Within PET-OMAD-S (machine-learned potential), Ta4AlGe in I422, tetragonal (remark: without LO-TO splitting) is found to have a highest optical phonon frequency at Γ of 416 cm^-1.